Q: What does SevenNet-l3i5 (machine-learned potential) give for Mg substituting for Sb in a sheet of GeBiSbSe4 (1 in 4)?
A: The energy of substitution is -2.00 eV.

Task: estimate the DFT-PBE result for Hf1 Si2 Ti1 (space group P21/m, #11).
Answer: mean density of states in a window of roughly ±0.4 eV centred on EF 0.369 states/eV per atom

Task: estimate the DFT-r2SCAN result for a Sn(In) center in In1 S1 (space group Pnnm, #58) (1 in 16).
Answer: a 4.587 Å, unit-cell parameter b 10.82 Å, lattice parameter c 3.966 Å, average distance from the impurity site to the 4 nearest atoms 2.679 Å and volume change per atom -0.958 %

Task: estimate the DFT-PBEsol result for L11 NiCu(11-20) (7.4 Å film).
Answer: surface energy γ 2.40 J/m^2

Q: What does DFT-PBEsol give for a P(O) center (site 1 of 9) in La5 O9 Y1 (space group Cm, #8) (1 in 18)?
A: The total spin magnetic moment of the cell is 1 μ_B and the highest spin magnetic moment among all atomic sites is 0.426 μ_B.

Q: What does DFT-PBEsol give for Mg2 O3 Zn1 (space group I4/mmm, #139)?
A: The ΔEf is -2.30 eV atom⁻¹.

Task: estimate the DFT-PBEsol result for Ga1 O3 Sc1 (space group C2/m, #12) (remark: doubtful).
Answer: hole effective mass (harmonic mean over directions) 1.356 m_e

Q: What does HSE06@PBE give for O5 Ta2(010) (space group Pmmn, #59) (19.5 Å film)?
A: The ionization potential (IP) is 6.83 eV.